Simulation summary

Compound	Space group	Case	Method	Remark	Result
δ-TiN	-	[001], [110] shear strain component = +1.5%	GFN1-xTB (tight binding)	-	strain energy per atom 0.666 meV atom⁻¹; stress in shear 1.546 GPa
YSc4GaN6	Cmmm	-1.6% biaxial strain in the (010) plane	PET-MAD-S 1.6 (machine-learned potential)	-	strain energy per atom 7.791 meV atom⁻¹; average of the two in-plane principal stresses (tension taken as positive) -6.947 GPa
Al4CuRu	Cmmm	biaxially strained by -0.5% in the (100) plane	SevenNet-l3i5 (machine-learned potential)	-	strain energy per atom 0.454 meV atom⁻¹; average of the two in-plane principal stresses (tension taken as positive) -1.052 GPa
SiGe	P3m1	+2.4% uniaxial strain along [11-20]	Tersoff (force field)	-	strain energy per atom 5.460 meV atom⁻¹; uniaxial stress (+ tensile, − compressive) 3.437 GPa
zinc blende SiC	-	biaxially strained by +3% in the (001) plane, cell otherwise fixed	Tersoff (force field)	-	strain energy per atom 28.85 meV atom⁻¹; average of the two in-plane principal stresses (tension taken as positive) 13.99 GPa
hexagonal TiZnO3	-	+0.8% uniaxial deformation along [11-20]	GGA-PBE	-	strain energy per atom 0.349 meV atom⁻¹; uniaxial stress (+ tensile, − compressive) 1.506 GPa
Cr2GaCuSe6	R3	+0.5% uniaxial deformation along [0001]	MACE-MPA-0 (machine-learned potential)	-	strain energy per atom 1.540 meV atom⁻¹; uniaxial stress (+ tensile, − compressive) -0.633 GPa
Al2Ga3InP2As4	P1	+2% uniaxial deformation along [100]	GFN1-xTB (tight binding)	-	strain energy per atom 2.333 meV atom⁻¹; uniaxial stress (+ tensile, − compressive) 1.637 GPa
ZrTiS4	P3m1	+0.75% uniaxial deformation along [11-20]	PET-MAD-S 1.6+D3(BJ) (machine-learned potential)	-	strain energy per atom 0.459 meV atom⁻¹; uniaxial stress (+ tensile, − compressive) 0.940 GPa
PbSnO2	P4/nmm	+1.6% biaxial strain in the (001) plane	PET-OMAD-S+D3(BJ) (machine-learned potential)	-	strain energy per atom 4.106 meV atom⁻¹; average of the two in-plane principal stresses (tension taken as positive) 2.286 GPa
W4S3Se2Te3	Pm	biaxially strained by -1.5% in the (001) plane	r2SCAN+rVV10	-	strain energy per atom 7.452 meV atom⁻¹; average of the two in-plane principal stresses (tension taken as positive) -3.468 GPa
Pt3Al	Pm-3m	+3% uniaxial strain along [110], other dimensions held	EAM (force field)	-	strain energy per atom 12.36 meV atom⁻¹; uniaxial stress (+ tensile, − compressive) 8.080 GPa
Co3NiSi4	R3	+2% biaxial strain in the (11-20) plane, other dimensions held	GGA-PBEsol	doubtful	strain energy per atom 13.44 meV atom⁻¹
TiZrBa2O6	P4/mmm	+3% uniaxial deformation along [110]	PET-OMat-S+D3(BJ) (machine-learned potential)	-	strain energy per atom 9.368 meV atom⁻¹; uniaxial stress (+ tensile, − compressive) 7.118 GPa
CoRhRu2	Pmm2	biaxially strained by +3% in the (001) plane, cell otherwise fixed	GGA-PBEsol	doubtful	strain energy per atom 46.75 meV atom⁻¹
γ-Si3N4	Fd-3m	+0.8% biaxial strain in the (001) plane	PET-OMat-S (machine-learned potential)	-	strain energy per atom 1.898 meV atom⁻¹; average of the two in-plane principal stresses (tension taken as positive) 4.433 GPa
anatase TiO2	I41/amd	+3% biaxial strain in the (001) plane, other dimensions held	r²SCAN	-	strain energy per atom 30.25 meV atom⁻¹; average of the two in-plane principal stresses (tension taken as positive) 13.05 GPa
rock salt NaCl	-	+1% uniaxial deformation along [001]	revPBE	-	strain energy per atom -0.020 meV atom⁻¹; uniaxial stress (+ tensile, − compressive) 0.299 GPa
Ca2CuO2Br2	-	sheet, +1.6% biaxial strain in its plane	PET-OMAD-S (machine-learned potential)	-	strain energy per atom 5.651 meV atom⁻¹; mean in-plane stress (σ_xx + σ_yy)/2 (negative in compression) 2.584 N/m
hexagonal close-packed Pd	-	biaxially strained by -2% in the (10-10) plane	GFN1-xTB (tight binding)	-	strain energy per atom 0.465 meV atom⁻¹; average of the two in-plane principal stresses (tension taken as positive) -0.851 GPa
chalcopyrite MgSiN2	-	-1.6% uniaxial deformation along [001]	vdW-DF-cx	doubtful: it includes the strain energy of another functional's geometry	strain energy per atom -0.524 meV atom⁻¹
CuAl2	I4/mmm	+2.4% biaxial strain in the (001) plane, other dimensions held	EAM (force field)	-	strain energy per atom 18.12 meV atom⁻¹; average of the two in-plane principal stresses (tension taken as positive) 8.624 GPa
TiHfSi2	Pmc21	biaxially strained by +2% in the (001) plane, cell otherwise fixed	PET-OMAD-S (machine-learned potential)	-	strain energy per atom 13.12 meV atom⁻¹; average of the two in-plane principal stresses (tension taken as positive) 6.436 GPa
CrI3	-	nanosheet, +0.75% equibiaxial in-plane strain	MACE-MPA-0 (machine-learned potential)	-	strain energy per atom 0.620 meV atom⁻¹; mean in-plane stress (σ_xx + σ_yy)/2 (negative in compression) 0.245 N/m